Computed values

Sc2MgC (R-3m) by r2SCAN → absolute value of eQV_zz/h at the magnesium nucleus 6.08 MHz, position of the highest-frequency peak in the magnesium NQR spectrum 1.82 MHz, principal component of the electric field gradient at the carbon site 0.58 ×10²¹ V/m², C quadrupolar asymmetry parameter η_Q 0.00
CaNiPdO4 (calcium nickel palladium oxide) (Imma) by r2SCAN+U → absolute value of eQV_zz/h at the nickel nucleus 26.4 MHz, position of the highest-frequency peak in the nickel NQR spectrum 13.2 MHz
BeRe2O8 (P-3m1) by r2SCAN+rVV10 → absolute value of eQV_zz/h at the rhenium nucleus 50.0 MHz, position of the highest-frequency peak in the rhenium NQR spectrum 15.0 MHz
RbLuCuSe3 (Cmcm) by r2SCAN+rVV10 → absolute value of eQV_zz/h at the lutetium nucleus 498 MHz, position of the highest-frequency peak in the lutetium NQR spectrum 106 MHz, principal component of the electric field gradient at the copper site -2.91 ×10²¹ V/m², Cu quadrupolar asymmetry parameter η_Q 0.11, absolute value of eQV_zz/h at the copper nucleus 15.5 MHz, position of the highest-frequency peak in the copper NQR spectrum 7.77 MHz
HfPd7Sb2 (hafnium palladium antimonide) (I4/mmm) by r2SCAN → absolute value of eQV_zz/h at the antimony nucleus 79.5 MHz, position of the highest-frequency peak in the antimony NQR spectrum 23.8 MHz
Ti2MnB2 (P4/mbm) by r2SCAN → absolute value of eQV_zz/h at the manganese nucleus 32.9 MHz, position of the highest-frequency peak in the manganese NQR spectrum 9.87 MHz, principal component of the electric field gradient at the boron site 0.30 ×10²¹ V/m², B quadrupolar asymmetry parameter η_Q 0.73, absolute value of eQV_zz/h at the boron nucleus 0.293 MHz, position of the highest-frequency peak in the boron NQR spectrum 0.159 MHz
CoTi3S6 (P-31c) by r2SCAN → absolute value of eQV_zz/h at the sulfur nucleus 4.85 MHz, position of the highest-frequency peak in the sulfur NQR spectrum 2.44 MHz
SrMgRh2Ga2 (P-3m1) by r2SCAN → absolute value of eQV_zz/h at the gallium nucleus 13.6 MHz, position of the highest-frequency peak in the gallium NQR spectrum 6.81 MHz
ZnGeF6 (R-3) by r2SCAN → absolute value of eQV_zz/h at the germanium nucleus 1.71 MHz, position of the highest-frequency peak in the germanium NQR spectrum 0.284 MHz, principal component of the electric field gradient at the fluorine site 16.1 ×10²¹ V/m², F quadrupolar asymmetry parameter η_Q 0.20
Ba7BrClF12 (P-6) by r2SCAN → absolute value of eQV_zz/h at the chlorine nucleus 1.39 MHz, position of the highest-frequency peak in the chlorine NQR spectrum 0.697 MHz
Sc2Ru3Al intermetallic (P63/mmc) by r2SCAN → absolute value of eQV_zz/h at the ruthenium nucleus 73.3 MHz, position of the highest-frequency peak in the ruthenium NQR spectrum 20.1 MHz, principal component of the electric field gradient at the aluminum site -2.47 ×10²¹ V/m², Al quadrupolar asymmetry parameter η_Q 0.00, absolute value of eQV_zz/h at the aluminum nucleus 8.76 MHz, position of the highest-frequency peak in the aluminum NQR spectrum 2.63 MHz
CuCrF5 (copper chromium fluoride) (C2/m) by r2SCAN+U → absolute value of eQV_zz/h at the chromium nucleus 3.95 MHz, position of the highest-frequency peak in the chromium NQR spectrum 2.00 MHz
Sr2Pt2Sb (strontium platinum antimonide) (Immm) by r2SCAN+rVV10 → absolute value of eQV_zz/h at the antimony nucleus 268 MHz, position of the highest-frequency peak in the antimony NQR spectrum 79.9 MHz
CaYInBr6 (calcium yttrium indium bromide) (P-31c) by r2SCAN+rVV10 → absolute value of eQV_zz/h at the bromine nucleus 66.3 MHz, position of the highest-frequency peak in the bromine NQR spectrum 35.8 MHz
VNi9Ga2 (P4/mmm) by r2SCAN → absolute value of eQV_zz/h at the gallium nucleus 1.24 MHz, position of the highest-frequency peak in the gallium NQR spectrum 0.620 MHz
Sc3NiAl3Ge2 (P-62m) by r2SCAN → absolute value of eQV_zz/h at the nickel nucleus 2.42 MHz, position of the highest-frequency peak in the nickel NQR spectrum 1.21 MHz, principal component of the electric field gradient at the aluminum site -1.59 ×10²¹ V/m², Al quadrupolar asymmetry parameter η_Q 0.08, absolute value of eQV_zz/h at the aluminum nucleus 5.63 MHz, position of the highest-frequency peak in the aluminum NQR spectrum 1.69 MHz